Simulation summary

alpha-quartz GeO$_2$, carriers: electrons, per-atom: 0.05
functional: DFT (r2SCAN)
superconducting temperature with 0.05 electrons per atom in r2SCAN: 0.0 K
superconducting temperature by anisotropic theory with 0.05 electrons per atom in r2SCAN: 0.0 K
electron-phonon coupling λ with 0.05 electrons per atom in r2SCAN: 0.26
logarithmic mean energy of the phonons that couple with 0.05 electrons per atom in r2SCAN: 36.2 meV